PBEsol on HSE06 geometries predicts that a complex of an Al-on-Zr substitution and an Y-on-Zr substitution (Al_Zr–Y_Zr) in monoclinic zirconia (charge -1, spin 1/2, about C1 symmetry, nucleus: Zr with 7 O at 2.05 to 2.28 Å, 6.76 Å from the atom with the most spin) (remark: this charge is never the stable one; the isotropic part lacks core polarization) has a b(⁹¹Zr) (axial hf coupling, A∥ = a + 2b) of -0.41 MHz.

TASK on r²SCAN geometries predicts that rhombohedral InGaZnO4 (R3m) with Re substituting for 11.1% of the Zn (1.4×10²¹ dopants per cm³) (crystal with Ga and Zn in separate layers, periodic array of neutral dopants, at the undoped r2SCAN lattice, site symmetry 1, no spin-orbit coupling) (remark: not checked against measurements; another form is close in energy, and other methods may prefer it) has a majority-channel Re d-level centroid in the conduction band, E − E_VBM of 5.20 eV, a bottom of the majority-spin Re d level in the conduction band, above the valence band edge of 5.06 eV, a majority-spin Re d band top in the conduction band, referenced to the valence band maximum of 5.35 eV, an occupancy of the majority-spin Re d-like state in the CB of 0.0 % and a Re-projected weight of the spin-majority Re d states in the conduction band of 49 %.

HISS + one-dimensional multiphonon theory with HSE06 coupling gives a complex of an Ag-on-Zn substitution and the Zn vacancy (Ag_Zn–V_Zn) in wurtzite zinc oxide (net spin 0 μB at charge -1 and 1 μB at charge -2) (remark: a lower electronic state was found; such values missed their lab check badly, and real capture can be far faster) a direct NMP electron capture cross section, 300 K, charge state -1 of 1.5e-21 cm².

r²SCAN+rVV10 on r²SCAN geometries predicts that one impact of a neutral 25 eV Kr atom on clean Si(100)-p(2×2) with buckled dimers (incident along the normal, on a line that passes 1.79 Å from Si at the top and 0.84 Å from Si 1.4 Å below the top, slab at 0 K) (remark: not checked against measurements; not converged with the k-mesh; one trajectory, not a mean) has an E(relaxed slab) + E(departed species at rest) − E(initial slab) − E(free projectile) of 2.09 eV.